Simulation summary

Crystal	Space group	Functional	Drude plasma frequency [eV]
TiNb3C4	Cmmm	r2SCAN, from the optical spectrum	6.43